TaTi5 [P-62m] was studied in OFR2, where its ΔE_f equals 0.06 eV/atom. PbHgCu2S4 [I-42m] was studied in DFT (LDA) (remark: doubtful: it includes the strain energy of another functional's geometry), where its ΔE_f equals -0.29 eV/atom. TiSn2S2Se4 [P3m1] was studied in DFT (LDA) (remark: doubtful: it includes the strain energy of another functional's geometry), where its ΔE_f equals -0.63 eV/atom. Zn2Cu3Sb [P-3m1] was studied in DFT-HSE06, where its ΔE_f equals 0.04 eV/atom. RuNiCu2Al4 [Pmmm] was studied in SevenNet-l3i5 (machine-learned potential), where its ΔE_f equals -0.49 eV/atom. Within rSCAN, PdPtRhHf [Pmmm] (remark: doubtful: it includes the strain energy of another functional's geometry) is found to have a ΔE_f of -0.95 eV/atom. TaGeSi [F222] was studied in TM, where its ΔE_f equals -0.47 eV/atom. Measurements on PbO2 (tetragonal, P42/mnm) find a formation enthalpy of -277.4 kJ/mol (298 K). Within SevenNet-l3i5 (machine-learned potential), PbO2 [Pnnm] is found to have a ΔE_f of -0.83 eV/atom. SnPb6S7 [R-3m] was studied in DFT-r2SCAN, where its ΔE_f equals -0.65 eV/atom. Within DFT-HSE06, Pt2PdSb2 [R-3m] is found to have a ΔE_f of -0.56 eV/atom. Al7NAs6 [R3m] was studied in DFT-r2SCAN, where its ΔE_f equals -0.56 eV/atom. HfTi2Te6 [P-31m] was studied in rev-vdW-DF2, where its ΔE_f equals -0.86 eV/atom. Ga2AsSb [R-3m] was studied in DFT-PBEsol, where its ΔE_f equals -0.02 eV/atom. In5AlSb6 [R3] was studied in DFT-PBEsol, where its ΔE_f equals -0.07 eV/atom. AgPdZn2 [P4/mmm] was studied in PET-OMAD-S (machine-learned potential) (remark: doubtful: it relaxed to a cell whose proportions differ from the given one's by over 8%), where its ΔE_f equals -0.32 eV/atom. Within DFT-PBEsol, Al4MoTi [Amm2] is found to have a ΔE_f of -0.30 eV/atom. Within TM, Pt3Pd3La4Ca2 [I4/mmm] (remark: doubtful: it includes the strain energy of another functional's geometry) is found to have a ΔE_f of -0.73 eV/atom. Within DFT-r2SCAN, CdAgLaAs2 [P3m1] is found to have a ΔE_f of -0.84 eV/atom. IrLiTe2 [P6_3/mmc] was studied in DFT-r2SCAN (remark: doubtful: two programs disagree under PBEsol), where its ΔE_f equals -0.46 eV/atom. Within SevenNet-l3i5 (machine-learned potential), ZnGeIn4O8 [R3m] is found to have a ΔE_f of -1.40 eV/atom. Within DFT-HSE06, Ag2SrSe2 [P-3m1] is found to have a ΔE_f of -1.03 eV/atom. Al3PBi2 [P3m1] was studied in DFT-PBEsol, where its ΔE_f equals -0.01 eV/atom. Within DFT-HSE06, CdBeZn2O4 [I-42m] is found to have a ΔE_f of -1.69 eV/atom. Within DFT-HSE06, In2Au2Y [I4/mmm] (remark: doubtful: it includes the strain energy of another functional's geometry) is found to have a ΔE_f of -0.56 eV/atom. Ge3Ga3Sb3Se2S [P31m] was studied in vdW-DF3-opt2, where its ΔE_f equals -0.22 eV/atom. Within AM05, RbKCs2SeS [I2_12_12_1] (remark: doubtful: it includes the strain energy of another functional's geometry) is found to have a ΔE_f of -0.99 eV/atom. Within DFT-PBEsol, Au5Sr [P6/mmm] is found to have a ΔE_f of -0.44 eV/atom. PbSnGe2 [Pmc2_1] was studied in DFT-HSE06, where its ΔE_f equals 0.17 eV/atom. AuCuAg2Cs4Te4 [Imm2] was studied in MS-B86bl, where its ΔE_f equals -0.64 eV/atom. Sc2Zr2Ag [I4/mmm] was studied in DFT-PBEsol, where its ΔE_f equals -0.12 eV/atom. Within LAK, InAl2Sn [Fm-3m] is found to have a ΔE_f of 0.40 eV/atom. As measured, IrHf (phase not stated) has a formation enthalpy of -196.1 kJ/mol (crystal structure not reported). Within PBEsol+SOC, IrHf [P4/mmm] is found to have a ΔE_f of -0.86 eV/atom.